{"compound": "ZrO2 (zirconia)", "space_group": "I4/m", "method": "PET-OMat-S (machine-learned potential)", "modulus of rigidity (Hill average) [GPa]": 41.04, "modulus of elasticity (Hill average) [GPa]": 103.2, "elastic constant C11 [GPa]": 121.0, "elastic constant C12 [GPa]": 68.01, "elastic constant C13 [GPa]": 24.47, "elastic constant C33 [GPa]": 160.4, "experiment": "ZrO2 (baddeleyite, P21/c): shear modulus 97 GPa; ZrO2 (phase not stated): Young's modulus 190 GPa (298 K)"}
{"compound": "Li2SbNbO6", "space_group": "R-3", "method": "CHGNet 0.3.0 (machine-learned potential)", "modulus of rigidity (Hill average) [GPa]": 70.33, "modulus of elasticity (Hill average) [GPa]": 178.5, "elastic constant C11 [GPa]": 224.2, "elastic constant C12 [GPa]": 73.67, "elastic constant C13 [GPa]": 91.15, "elastic constant C33 [GPa]": 198.7}
{"compound": "Zn4CuMgO6", "space_group": "P3m1", "method": "DFT-PBEsol", "magnetic moment per atom [μB per atom]": 0.0}
{"compound": "VPt2Si3", "space_group": "Pmc21", "method": "DFT-r2SCAN", "mean atomic volume [Å^3/atom]": 14}
{"compound": "VRb2PAs", "space_group": "Immm", "method": "DFT-PBEsol", "electronic density of states at the Fermi level N(EF) [states/eV per atom]": 0.415, "spin polarization ratio near the Fermi energy [%]": 26.49, "largest on-site spin moment [μB]": 1.682}
{"compound": "Cs2SnGeCl6", "space_group": "Pm", "method": "AM05", "mean atomic volume [Å^3/atom]": 34}
{"compound": "Hg4ZnS5", "space_group": "I-4m2", "method": "DFT-PBEsol", "elastic constant C44 [GPa]": 27.00, "isotropic Poisson ratio (VRH)": 0.369, "vL (polycrystal) [km s⁻¹]": 3.512, "vt (polycrystal) [km s⁻¹]": 1.598, "Debye temperature derived from elastic moduli [K]": 185.9}
{"compound": "BiRbF4", "space_group": "R-3m", "system": "lattice fixed to that of KBiF4", "method": "DFT-r2SCAN", "lowest ω_opt(Γ) (< 0 if imaginary) [1/cm]": 47.06}
{"compound": "SnGe11", "space_group": "P3m1", "method": "PET-OMAD-S (machine-learned potential)", "lowest ω_opt(Γ) (< 0 if imaginary) [1/cm]": 31.93}
{"compound": "Zr2TiHfO8", "space_group": "P-42m", "system": "-2% strain applied along the [001] axis", "method": "DFT-r2SCAN", "theoretical band gap [eV]": 3.9}
{"compound": "GaMo2C MAX phase", "space_group": "P63/mmc", "method": "DFT-PBEsol", "mean atomic volume [Å^3/atom]": 13}
{"compound": "Sr4As3", "space_group": "I-43d", "method": "DFT-PBEsol", "remark": "doubtful: it includes the strain energy of another functional's geometry", "formation energy from the elements [eV atom⁻¹]": -1.1}